Simulation summary

Within r²SCAN+rVV10, a neutral Si atom on In's site in clean (110) face of InAs (A = 1.57 nm² per surface cell) is found to have a Bader charge of the Si atom (in the top atomic layer) of 0.79 e, a Bader charge of the Si atom (in the second atomic layer) of 1.14 e, a Bader charge of the Si atom (in the third atomic layer) of 1.07 e, a Bader charge of the Si atom (in the fourth atomic layer) of 1.00 e and a Bader charge of the Si atom (in the sixth atomic layer) of 0.97 e.